Crystal & Case & Functional & Remark & C_Q (e²qQ/h) of ¹⁷O [MHz] \\
\hline
amorphous InGaZnO4 (cooled at 3 K/ps) & O atom (bonded to 1 Ga and 3 Zn; to 1 In, 1 Ga and 2 Zn without the defect; 2.59 Å from the defect) at interstitial H (charge -1; as H on metal; nearest metals In at 1.8 Å, Zn at 1.9 Å, Zn at 2.1 Å, Zn at 2.3 Å and In at 3.2 Å) & HSE06 on r2SCAN geometries & such values missed their lab check; a learned potential made the glass; usually not the lowest form at this charge; includes a lasting rearrangement of the glass & 2.89 \\